DFT results

With PBEsol, we obtain for Mg2Ba2P2O (I4/mmm) an average electron effective mass of 0.15 mₑ.

Calculations on SnAlO3 (P-31m) with r²SCAN yield an average electron effective mass of 0.35 mₑ.

Calculations on Ga2CS (P-4m2) with LDA yield an average electron effective mass of 0.27 mₑ.

With PBEsol, we obtain for InScN2 (Cmmm) an average electron effective mass of 0.19 mₑ.

With HISS, we obtain for SnCdPbS3 (P3m1) (remark: doubtful) an average electron effective mass of 0.27 mₑ.

With LDA, we obtain for BaSr3Ca2O6 (C2/m) (remark: doubtful) an average electron effective mass of 0.48 mₑ.

With r²SCAN+SOC, we obtain for Tl3La3S3Te2Se (Cm) an average electron effective mass of 1.00 mₑ.

Calculations on MgBaTe2 (R-3m) with WC yield an average electron effective mass of 0.39 mₑ.